formula, symmetry, theory, result
Sc6FeSn2, P-62m, r2SCAN, ε2 at 0.5 eV excluding the intraband (Drude) term 43; ε2 at 0.75 eV excluding the intraband (Drude) term 40; ε2 at 1 eV excluding the intraband (Drude) term 38; ε2 at 1.25 eV excluding the intraband (Drude) term 28; ε2 at 1.5 eV excluding the intraband (Drude) term 24; ε2 at 2 eV excluding the intraband (Drude) term 14
Sc₄Ni₂PdIn intermetallic, "R3̄m, #166", r2SCAN, ε2 at 3 eV excluding the intraband (Drude) term 9.5; ε2 at 5 eV excluding the intraband (Drude) term 9.5
InSn intermetallic, "P2₁/m, #11", r2SCAN, ε2 at 3 eV excluding the intraband (Drude) term 6.0; ε2 at 5 eV excluding the intraband (Drude) term 2.0
Zn₈Ga₆Al intermetallic, "R3̄, #148", r2SCAN, ε2 at 3 eV excluding the intraband (Drude) term 8.8; ε2 at 5 eV excluding the intraband (Drude) term 1.9
Y₃CuGa₃Ge₂ (yttrium copper gallium germanide), "P6̄2m, #189", r2SCAN, ε2 at 3 eV excluding the intraband (Drude) term 19; ε2 at 5 eV excluding the intraband (Drude) term 6.9
Sr₂Ag₃ZnSn₄ intermetallic, "P4̄m2, #115", r2SCAN, ε2 at 0.5 eV excluding the intraband (Drude) term 65; ε2 at 0.75 eV excluding the intraband (Drude) term 29; ε2 at 1 eV excluding the intraband (Drude) term 19; ε2 at 1.25 eV excluding the intraband (Drude) term 17; ε2 at 1.5 eV excluding the intraband (Drude) term 10; ε2 at 2 eV excluding the intraband (Drude) term 11
NbNi₆Zn₅ intermetallic, "P2/m, #10", r2SCAN, ε2 at 0.5 eV excluding the intraband (Drude) term 83; ε2 at 0.75 eV excluding the intraband (Drude) term 51; ε2 at 1 eV excluding the intraband (Drude) term 40; ε2 at 1.25 eV excluding the intraband (Drude) term 36; ε2 at 1.5 eV excluding the intraband (Drude) term 30; ε2 at 2 eV excluding the intraband (Drude) term 26
MgCu₃Zn₃ intermetallic, "P6₃/m, #176", r2SCAN, ε2 at 3 eV excluding the intraband (Drude) term 17; ε2 at 5 eV excluding the intraband (Drude) term 4.1
Ta₃AuN (tantalum gold nitride), "Cmcm, #63", r2SCAN, ε2 at 0.5 eV excluding the intraband (Drude) term 51; ε2 at 0.75 eV excluding the intraband (Drude) term 43; ε2 at 1 eV excluding the intraband (Drude) term 40; ε2 at 1.25 eV excluding the intraband (Drude) term 36; ε2 at 1.5 eV excluding the intraband (Drude) term 29; ε2 at 2 eV excluding the intraband (Drude) term 22
PdAu₂Sn₂Sb₂ (palladium gold tin antimonide), "C2/m, #12", r2SCAN, ε2 at 0.5 eV excluding the intraband (Drude) term 70; ε2 at 0.75 eV excluding the intraband (Drude) term 55; ε2 at 1 eV excluding the intraband (Drude) term 51; ε2 at 1.25 eV excluding the intraband (Drude) term 39; ε2 at 1.5 eV excluding the intraband (Drude) term 33; ε2 at 2 eV excluding the intraband (Drude) term 25
Cu₂InSnS₄ (copper indium tin sulfide), "I4̄2m, #121", r2SCAN, ε2 at 3 eV excluding the intraband (Drude) term 3.6; ε2 at 5 eV excluding the intraband (Drude) term 6.0
Y3Zn9In2, Immm, r2SCAN, ε2 at 0.5 eV excluding the intraband (Drude) term 81; ε2 at 0.75 eV excluding the intraband (Drude) term 57; ε2 at 1 eV excluding the intraband (Drude) term 40; ε2 at 1.25 eV excluding the intraband (Drude) term 31; ε2 at 1.5 eV excluding the intraband (Drude) term 27; ε2 at 2 eV excluding the intraband (Drude) term 19
BaCo2In9, P6/mmm, r2SCAN, ε2 at 0.5 eV excluding the intraband (Drude) term 8.6; ε2 at 0.75 eV excluding the intraband (Drude) term 31; ε2 at 1 eV excluding the intraband (Drude) term 46; ε2 at 1.25 eV excluding the intraband (Drude) term 60; ε2 at 1.5 eV excluding the intraband (Drude) term 42; ε2 at 2 eV excluding the intraband (Drude) term 27
Y₆NiS₅ (yttrium nickel sulfide), "C2/m, #12", r2SCAN, ε2 at 0.5 eV excluding the intraband (Drude) term 46; ε2 at 0.75 eV excluding the intraband (Drude) term 36; ε2 at 1 eV excluding the intraband (Drude) term 26; ε2 at 1.25 eV excluding the intraband (Drude) term 20; ε2 at 1.5 eV excluding the intraband (Drude) term 15; ε2 at 2 eV excluding the intraband (Drude) term 8.0
Y₂Pt₇Al₁₂ intermetallic, "P6̄, #174", r2SCAN, ε2 at 3 eV excluding the intraband (Drude) term 13; ε2 at 5 eV excluding the intraband (Drude) term 8.2
Hf₂NbZn intermetallic, "P4/mmm, #123", r2SCAN, ε2 at 3 eV excluding the intraband (Drude) term 14; ε2 at 5 eV excluding the intraband (Drude) term 8.5
Y2Pt2Ga, C2/c, r2SCAN, ε2 at 3 eV excluding the intraband (Drude) term 8.4; ε2 at 5 eV excluding the intraband (Drude) term 8.3
MgAg₁₄Sn intermetallic, "P4/mmm, #123", r2SCAN, ε2 at 0.5 eV excluding the intraband (Drude) term 128; ε2 at 0.75 eV excluding the intraband (Drude) term 62; ε2 at 1 eV excluding the intraband (Drude) term 31; ε2 at 1.25 eV excluding the intraband (Drude) term 15; ε2 at 1.5 eV excluding the intraband (Drude) term 9.1; ε2 at 2 eV excluding the intraband (Drude) term 5.2
Ba3Mg2P4, C2/m, r²SCAN+rVV10, ε2 at 0.5 eV excluding the intraband (Drude) term 0.26; ε2 at 0.75 eV excluding the intraband (Drude) term 0.40; ε2 at 1 eV excluding the intraband (Drude) term 0.39; ε2 at 1.25 eV excluding the intraband (Drude) term 0.44; ε2 at 1.5 eV excluding the intraband (Drude) term 0.84; ε2 at 2 eV excluding the intraband (Drude) term 2.5
MnSnO₄ (manganese tin oxide), "I4̄m2, #119", r²SCAN+U, ε2 at 0.5 eV excluding the intraband (Drude) term 5.0; ε2 at 0.75 eV excluding the intraband (Drude) term 4.4; ε2 at 1 eV excluding the intraband (Drude) term 5.9; ε2 at 1.25 eV excluding the intraband (Drude) term 4.0; ε2 at 1.5 eV excluding the intraband (Drude) term 1.0; ε2 at 2 eV excluding the intraband (Drude) term 2.5
MgAu₅Ga intermetallic, "P4/mmm, #123", r2SCAN, ε2 at 3 eV excluding the intraband (Drude) term 6.8; ε2 at 5 eV excluding the intraband (Drude) term 4.6
Zr3SnO, Cmcm, r2SCAN, ε2 at 3 eV excluding the intraband (Drude) term 12; ε2 at 5 eV excluding the intraband (Drude) term 7.3
LiFePt₆ intermetallic, "Fm3̄m, #225", r2SCAN, ε2 at 3 eV excluding the intraband (Drude) term 14; ε2 at 5 eV excluding the intraband (Drude) term 5.1
NaCuSe₃ (sodium copper selenide), "C2/c, #15", r2SCAN, ε2 at 0.5 eV excluding the intraband (Drude) term 31; ε2 at 0.75 eV excluding the intraband (Drude) term 26; ε2 at 1 eV excluding the intraband (Drude) term 17; ε2 at 1.25 eV excluding the intraband (Drude) term 14; ε2 at 1.5 eV excluding the intraband (Drude) term 10; ε2 at 2 eV excluding the intraband (Drude) term 6.5
ZrAu₆Al intermetallic, "C2/m, #12", r2SCAN, ε2 at 0.5 eV excluding the intraband (Drude) term 32; ε2 at 0.75 eV excluding the intraband (Drude) term 42; ε2 at 1 eV excluding the intraband (Drude) term 56; ε2 at 1.25 eV excluding the intraband (Drude) term 50; ε2 at 1.5 eV excluding the intraband (Drude) term 36; ε2 at 2 eV excluding the intraband (Drude) term 22
V2CSe2, R-3m, r²SCAN+rVV10, ε2 at 3 eV excluding the intraband (Drude) term 15; ε2 at 5 eV excluding the intraband (Drude) term 7.1
ScPtSi₃ (scandium platinum silicide), "Cmmm, #65", r2SCAN, ε2 at 3 eV excluding the intraband (Drude) term 19; ε2 at 5 eV excluding the intraband (Drude) term 10
Sr2RhPd3Sb4, P-4m2, r2SCAN, ε2 at 0.5 eV excluding the intraband (Drude) term 61; ε2 at 0.75 eV excluding the intraband (Drude) term 41; ε2 at 1 eV excluding the intraband (Drude) term 30; ε2 at 1.25 eV excluding the intraband (Drude) term 21; ε2 at 1.5 eV excluding the intraband (Drude) term 13; ε2 at 2 eV excluding the intraband (Drude) term 8.6
Ca₃ScHf₂P₆ (calcium scandium hafnium phosphide), "C2/m, #12", r2SCAN, ε2 at 0.5 eV excluding the intraband (Drude) term 17; ε2 at 0.75 eV excluding the intraband (Drude) term 9.0; ε2 at 1 eV excluding the intraband (Drude) term 5.0; ε2 at 1.25 eV excluding the intraband (Drude) term 9.8; ε2 at 1.5 eV excluding the intraband (Drude) term 14; ε2 at 2 eV excluding the intraband (Drude) term 11
Nb₃WMo₂ intermetallic, "Imma, #74", r2SCAN, ε2 at 3 eV excluding the intraband (Drude) term 21; ε2 at 5 eV excluding the intraband (Drude) term 21
InSb₃Te₄Y₈, "R3̄m, #166", r²SCAN+rVV10, ε2 at 3 eV excluding the intraband (Drude) term 8.6; ε2 at 5 eV excluding the intraband (Drude) term 9.2
MgRhPtSn intermetallic, "I4̄m2, #119", r2SCAN, ε2 at 0.5 eV excluding the intraband (Drude) term 18; ε2 at 0.75 eV excluding the intraband (Drude) term 28; ε2 at 1 eV excluding the intraband (Drude) term 18; ε2 at 1.25 eV excluding the intraband (Drude) term 14; ε2 at 1.5 eV excluding the intraband (Drude) term 12; ε2 at 2 eV excluding the intraband (Drude) term 11